Calculated properties

- Ta3Fe5 (R32): r2SCAN ρ_calc 12.27 g/cm^3, mean NN distance 2.460 Å, unit-cell edge length a 6.722 Å, lattice constant c 8.533 Å, mean radius of the first coordination shell around the iron site 2.755 Å
- Cu2BaSe4 (I4_1/a, tetragonal): r2SCAN ρ_calc 5.179 g/cm^3, mean NN distance 2.481 Å, unit-cell edge length a 8.139 Å, lattice constant c 11.24 Å, average of the 2 shortest interatomic distances from the Se site 2.391 Å